DFT results

crystal & symmetry & case & functional & remark & electron effective mass m* [m0] \\
\hline
PbTi2SnO6 & P4/mmm & at 1.5 GPa & GGA-PBE & doubtful & 0.68 \\
Na$_3$SbSeS$_3$ & R3m & (0001) in-plane biaxial strain of -2.25%, no out-of-plane cell relaxation & PBE+D3 & - & 0.79 \\
HfZr2TiS8 & P-4m2 & - & r²SCAN & - & 0.28 \\
MgPbSSe & R3m & biaxially strained by -0.8% in the (11-20) plane & DFT-LDA & - & 0.27 \\
GeBr$_4$ & P-43m & biaxially strained by +4.5% in the (001) plane & DFT-LDA & - & 0.40 \\
ordered GaTe$_{0.25}$Se$_{0.75}$ & P3m1 & - & GGA-PBE & - & 0.09 \\
θ-Al2O3 & C2/m & - & DFT-LDA & - & 0.39 \\
ZrTi3O8 & Immm & +2% biaxial strain in the (001) plane, other dimensions held & r²SCAN & doubtful & 1.11 \\
Sn3Si3N8 & Pm & +2.4% biaxial strain in the (010) plane, other dimensions held & GGA-PBEsol & - & 0.26 \\
ordered PbZr$_{0.5}$Ti$_{0.5}$O$_3$ & P4mm & ε_[110] = -3%, uniaxial & GGA-PBEsol & doubtful: it relaxed to a cell whose proportions differ from the given one's by over 8% & 0.75 \\
2H-MoTe$_2$ & P6$_3$/mmc & biaxially strained by -0.75% in the (0001) plane & rev-vdW-DF2 & - & 0.47 \\
PbSiO4 & P21 & - & GGA-PBE & - & 0.67 \\